## a-InGaZnO4, O atom (bonded to 2 In, 1 Ga and 1 Zn; 3.05 Å from the defect) at an O vacancy (charge +2; the missing O was bonded to 2 In and 1 Zn; nearest metals In at 2.2 Å, Ga at 2.4 Å, Zn at 2.7 Å, Ga at 3.0 Å and In at 3.0 Å)
LAK on r2SCAN geometries results
remark: such values missed their lab check; a learned potential made the glass
quadrupole coupling C_Q of ¹⁷O: 1.30 MHz